First-principles data

Task: estimate the HSE06 result for PdCd7Hg8O16 (space group P-1).
Answer: density 8.65 g/cm³ and energy above competing phases 33 meV/atom

Q: What does HSE06 give for Pa4Lu3LaO16 (space group P-4m2)?
A: The calculated band gap is 4.4 eV.

Task: estimate the r²SCAN result for Li2GeSe3 (space group Cmc21).
Answer: volume 24 Å³ per atom

Task: estimate the r²SCAN result for TiSi15C16 (space group I-43m).
Answer: formation energy -0.3 eV per atom

Q: What does PBEsol give for Sn2AlPt2NiHf3Li (space group Imm2)?
A: The bulk modulus is 144 GPa.

Task: estimate the r2SCAN+U result for TaTiFeO6 (space group Fdd2).
Answer: net magnetic moment 0.0 μB per atom

Q: What does r2SCAN+rVV10 give for a (-115) slab of PdS2 (space group P-1)?
A: The surface energy is 0.8 J/m².

Task: estimate the r²SCAN result for AgPd14CsBS2 (space group P3).
Answer: volume 18 Å³ per atom

Q: What does r2SCAN+U give for Mg8Mo16O31N (space group Cm)?
A: The bulk modulus is 158 GPa.

Task: estimate the PBEsol result for Mo2TaC3 (space group P6_3/mmc).
Answer: bulk modulus 355 GPa

Q: What does HSEsol give for Sn8In32PdS31 (space group R3)?
A: The formation energy is -0.6 eV per atom.

Q: What does HSE06 give for PbGe7O16 (space group C2) (spin polarisation off)?
A: The formation energy is -1.5 eV per atom.

Task: estimate the r²SCAN result for Al9Ni2Ba (space group P6/mmm).
Answer: net magnetic moment 0.0 μB per atom

Q: What does r²SCAN give for neutral V_{N} in SnZn19CuGe19N40 (space group P1) (in the nitrogen-rich limit)?
A: The formation energy is 0.5 eV.

Task: estimate the r²SCAN result for Ga12Ru4Mg (space group Amm2).
Answer: calculated band gap 0.0 eV

Q: What does r²SCAN give for Al3MoNbTiSi3 (space group Fdd2)?
A: The bulk modulus is 157 GPa.

Task: estimate the HSEsol result for Ga2ZnP4H4 (space group I-4).
Answer: calculated least direct gap 3.23 eV, density 3.14 g/cm³ and energy above competing phases 25 meV/atom

Task: estimate the r²SCAN result for a (001) slab of Cu2NiLa2 (space group C2/m) (spin polarisation off).
Answer: work function 2.8 eV

Q: What does r2SCAN+U give for neutral V_{Ti} in Ti2Si2O7 (space group C2/m)?
A: The change of the net moment by a vacancy is 0.00 μB.

Q: What does r²SCAN give for MgFe2O4 (space group Imma)?
A: The net magnetic moment is 0.0 μB per atom.
In experiments on MgFe2O4 (spinel, Fd-3m), the saturation moment per atom is 0.157 μB.

Q: What does r²SCAN give for a (001) slab of Tl16ZnAu30NiAs4P28 (space group Pm) (slab: large)?
A: The adsorption energy of H by r2SCAN is -0.16 eV, the adsorption energy of CO by r2SCAN is -1.46 eV and the adsorption energy of H less that of CO by r2SCAN is 1.30 eV.

Q: What does r²SCAN give for a (100) slab of ordered In0.5Al0.5As (space group Pna2_1)?
A: The surface energy is 0.6 J/m².

Q: What does r²SCAN give for the (0001) surface of Hf3Hg2B5 (space group P-3m1)?
A: The surface energy is 0.4 J/m².

Task: estimate the a search for surface states (r2SCAN) result for AlInO3 (space group R3c).
Answer: calculated reach of empty surface states into the gap 0.44 eV, calculated reach of filled surface states into the gap 0.30 eV and calculated part of the gap that surface states fill 0.74 eV

Task: estimate the r2SCAN+rVV10 result for BaSi2 (space group P6/mmm) (face: (0 0 1)).
Answer: share of the equilibrium shape on {0001} 0.0 %

Task: estimate the r²SCAN result for Al2AuRh (space group Cmme).
Answer: density 10.01 g/cm³, energy above competing phases 25 meV/atom, cohesive energy 4.77 eV/atom and states at Fermi level 0.10 per eV per atom

Q: What does BEEF-vdW give for Zr2Cr2SiO12 (space group Pbcn)?
A: The net magnetic moment is 0.0 μB per atom.

Q: What does r²SCAN give for Sn4Y (space group I4/m)?
A: The shear modulus is 27 GPa and the Young's modulus is 71 GPa.

Task: estimate the r²SCAN result for ordered HfNI0.5Br0.5 (space group P2_1/m).
Answer: density 6.90 g/cm³, energy above competing phases -3 meV/atom and cohesive energy 5.94 eV/atom

Task: estimate the r²SCAN result for Sc3Hf2TiC4 (space group P-3m1).
Answer: shear modulus 82 GPa and Young's modulus 201 GPa

Q: What does r2SCAN+rVV10 give for In2YTe4 (space group R-3m)?
A: The volume is 36 Å³ per atom.

Task: estimate the r²SCAN result for ordered CdSn0.25Ge0.75N2 (space group P1).
Answer: net magnetic moment 0.0 μB per atom